Simulation summary

formula & symmetry & system & method & remark & net magnetic moment μ [μ_B/atom] \\
\hline
CuNi2Mn & I4/mmm & (100) face, 3.6 Å thick layer & DFT-PBEsol & - & 1.21 \\
CoTi4Zr & P4/mmm & (110) face, 8.4 Å thick layer & DFT-PBEsol & - & 0.00 \\
PdNi2 & P-3m1 & (10-10) surface, 9.0 Å film & vdW-DF2 & - & 0.54 \\
Pt5Ag3Mn & Imm2 & - & DFT-PBEsol & - & 0.49 \\
NiS6F2 & C2/m & freestanding sheet, 2 layers thick & DFT-HSE06 & not the ground state & 0.22 \\
Fe6ZrGe6 & P6/mmm & (10-11) face, 7.6 Å thick layer & DFT-r2SCAN & not the ground state & 1.23 \\
NiYb2BaO5 & Immm & (100) face, 5.5 Å thick layer & DFT-r2SCAN & doubtful: the cell isn't fully relaxed & 0.44 \\
Ni3Pt & R-3m & (10-10) face, 5.3 Å thick layer & DFT (LDA) & - & 0.63 \\